CsTiSe2 [C2/c], -2% biaxial strain in the (100) plane
functional: PET-OMat-S (machine-learned potential)
volume per atom: 37 A^3/atom

Co2Cu3Pd2 [Imm2], +1% [100] uniaxial strain
functional: EAM (force field)
strain energy: 0.409 meV atom⁻¹
stress along the uniaxial loading direction (positive for tension): 1.014 GPa

O6Ru2Sr [P6_3/mcm]
functional: N12
E_form: -1.4 eV per atom

PdAs2O6 [P-31m], +0.5% biaxial strain in the (10-10) plane
functional: PET-MAD-S 1.6 (machine-learned potential)
volume per atom: 11 A^3/atom

AsCo2 [I4/mmm]
functional: DFT-HSE06
remark: doubtful
mean density of states in a window of roughly ±0.4 eV centred on E_F: 0.325 states/eV per atom

Hf2S10Sn2Zr [P-3m1]
functional: DFT-r2SCAN
hole effective mass (harmonic mean over directions): 1.132 mₑ

Au2GaMn [Pmmm]
functional: DFT-r2SCAN
mean density of states in a window of roughly ±0.4 eV centred on E_F: 0.370 states/eV per atom
largest atomic spin magnetic moment: 4.117 μ_B

Co3Pt2Ni [P3m1], on the lattice of Ru3Pt2Ni
functional: DFT-PBEsol
net magnetization: 1.1 μ_B/atom

Zr4Fe7Ge6 [Im-3m], +4.5% biaxial strain in the (001) plane, other dimensions held
functional: DFT-r2SCAN
net magnetization: 1.1 μ_B/atom

N2ScTi [P4/mmm], lattice parameters set to ScZrN2 values
functional: DFT-r2SCAN
average nearest-neighbor distance: 2.270 angstrom
average distance from the Ti site to its 6 nearest neighbors: 2.273 angstrom

CoIr2Mo [Ama2], +3% strain along [100], no Poisson relaxation
functional: DFT-r2SCAN
mean density of states in a window of roughly ±0.2 eV centred on E_F: 0.552 states/eV per atom
spin polarization near E_F: 1.92 %
largest atomic spin magnetic moment: 1.660 μ_B
strain energy: 20.63 meV atom⁻¹
stress along the uniaxial loading direction (positive for tension): 15.65 GPa

AuPbSeF [P4/nmm]
functional: PET-MAD-S 1.6 (machine-learned potential)
E_form: -1.0 eV per atom

AgInTeS [I212121], +1% uniaxial strain along [100]
functional: DFT-r2SCAN
d_max from Te to its first coordination shell: 2.808 angstrom
avg. transverse strain ε_T: -0.389 %

NiPd2 [I4/mmm], ↑↓↑↓ spin stacking of (001) planes
functional: HSE03
remark: doubtful: the run may have ended in a false, metastable or unconverged electronic or spin state
net magnetization: 0.0 μ_B/atom

BiIn2Ni3 [P6/mmm], (0001) biaxial strain, ε = +1.5%
functional: DFT-PBEsol
mean density of states in a window of roughly ±0.2 eV centred on E_F: 0.712 states/eV per atom
strain energy: 5.119 meV atom⁻¹
⟨σ_∥⟩ (tension positive): 3.196 GPa

V2MoIr9 [P4/mmm]
functional: SevenNet-0 (machine-learned potential)
E_form: -0.4 eV per atom